First-principles data

At the PBEsol on HSE06 geometries level, an As dangling bond (backed by one Al, one Ga and one In) with added OH (charge -2; 0.1 Å into the In0.5Ga0.5As from the interface; nearest its centre are H at 1.2 Å, O at 1.3 Å and Al at 1.6 Å) in a stack of Al2O3 on As-terminated In0.5Ga0.5As(001) (remark: atoms' shifts narrowly missed their lab check; one small model of the interface; the alloy is an ordered stand-in; the passivant doesn't stay bonded at the defect; the defect has rebonded away from its first site) shows a defect-induced initial-state ΔEB(In 3d) for one atom at a distance of 3.9 Å from the defect center of -0.44 eV, a defect-induced initial-state ΔEB(Al 2p) for one atom at a distance of 4.0 Å from the defect center of -0.57 eV, an initial-state contribution to the defect-induced O 1s binding-energy shift ΔEB of an individual atom 4.0 Å from the defect center (algebraically lower of 2 distinct shifts at that distance) of -0.59 eV, a defect-induced initial-state O 1s binding-energy shift for one atom 4.0 Å from the defect center (higher-valued of 2 site types at that distance) of -0.30 eV, a defect-induced initial-state ΔEB(As 3d) for one atom at a distance of 4.0 Å from the defect center of -0.20 eV and a defect-induced initial-state ΔEB(O 1s) for one atom at a distance of 4.6 Å from the defect center of -0.71 eV.